DFT results

At the BLYP level, Ti2V3C4 (C2/m) (at p = 12 GPa) shows a density of states within about 0.2 eV of the Fermi level of 0.425 states/eV per atom. At the r2SCAN+SOC level, ordered AgIn1.5Al1.5 (R32) (remark: doubtful) shows a density of states within about 0.2 eV of the Fermi level of 0.352 states/eV per atom. According to LDA, Nb5Ru (P4/mmm) ([100] axis strained uniaxially by +0.8%) has a density of states within about 0.2 eV of the Fermi level of 0.799 states/eV per atom. According to MS2, hexagonal NbB2 (under biaxial strain of +1.6% in the (10-10) plane, other dimensions fixed) has a density of states within about 0.2 eV of the Fermi level of 0.363 states/eV per atom, a mean Fermi velocity of 8.103 10⁵ m/s, an energy relative to the unstrained cell of 10.07 meV/atom and a mean in-plane stress, positive in tension of 10.76 GPa. According to HSE06, Zr2PdP3 (P-4m2) has a density of states within about 0.2 eV of the Fermi level of 0.248 states/eV per atom. According to LDA, TiCu2Ga (P4/mmm) has a density of states within about 0.2 eV of the Fermi level of 0.961 states/eV per atom, a mean Fermi velocity of 3.239 10⁵ m/s, a shear modulus (Hill average) of 50.23 GPa, a Young's modulus (Hill average) of 136.1 GPa, an energy relative to the Fm-3m structure of 103.1 meV/atom and a Poisson's ratio (Hill average) of 0.354. At the HSE06 level, La2PtAu (R3m) shows a density of states within about 0.2 eV of the Fermi level of 0.499 states/eV per atom and a mean Fermi velocity of 4.019 10⁵ m/s. At the PBEsol level, V6Pd2CuAu (Amm2) shows a density of states within about 0.2 eV of the Fermi level of 0.849 states/eV per atom. At the WC level, face-centered cubic Pd ((110) in-plane biaxial strain of -0.8%) shows a density of states within about 0.2 eV of the Fermi level of 2.261 states/eV per atom, a mean Fermi velocity of 2.918 10⁵ m/s, a Drude plasma energy (mean over directions) of 7.325 eV and a resistivity times mean free path, ρλ (mean over directions) of 4.148 10⁻¹⁶ Ω m². Experiment gives unstrained Pd (Fm-3m) a plasma energy of 6.5 eV (crystalline, Drude range up to 0.16 eV, damping 0.16 eV, optical). According to MS-PBEl, HfNbCu (P4/nmm) (lattice parameters set to HfMoCu values) has a density of states within about 0.2 eV of the Fermi level of 0.747 states/eV per atom. At the r2SCAN+rVV10 level, Rh2NiAl3 (P4/mmm) shows a density of states within about 0.2 eV of the Fermi level of 0.390 states/eV per atom. At the TASK level, Pd2In3 (P-3m1) ([11-20] axis strained uniaxially by -1%) shows a density of states within about 0.2 eV of the Fermi level of 0.259 states/eV per atom.